DFT results

Within DFT (LDA), neutral antisite Cl on the I sublattice (Cl_I) in CsICl2 in #166 (32-atom supercell, referenced to the pure elements) is found to have an energy of formation of 0.53 eV.
Within DFT-PBE, a neutral Ni vacancy (11-fold site) in Ni2P in P31m (27-atom cell, P-rich) is found to have an energy of formation of -0.24 eV.
The neutral Al vacancy (V_Al) in Ag2AlGaTe4 in #82 (32-atom supercell, referenced to the pure elements) was studied in DFT-PBEsol, where its energy of formation equals 2.51 eV.
A neutral C vacancy in Ge7C in P3m1 (32-atom cell, C-rich) was studied in PET-OMat-S (machine-learned potential), where its energy of formation equals -1.72 eV.
Within MACE-MPA-0 (machine-learned potential), a neutral H interstitial (H_i) in Ga3Al3As5Sb in #1 (24-atom supercell, referenced to the pure elements) is found to have an energy of formation of 1.07 eV.
Neutral antisite Sn on the Si sublattice (Sn_Si) (next to 3 Ge and 1 Si) in Si2GeSn in #156 (32-atom supercell, referenced to the pure elements) was studied in PET-OMAD-S (machine-learned potential), where its energy of formation equals 0.12 eV.
Neutral antisite Ga on the P sublattice (Ga_P) (next to 1 Al and 3 Ga) in InGaAlP3 in #156 (24-atom supercell, referenced to the pure elements) was studied in PET-OMAD-S (machine-learned potential), where its energy of formation equals 2.49 eV.
The neutral Si vacancy (V_Si) (site 4 of 8) in GeSi15 in #38 (Ge-rich environment, 32 atoms per supercell) was studied in DFT-PBEsol, where its energy of formation equals 3.34 eV.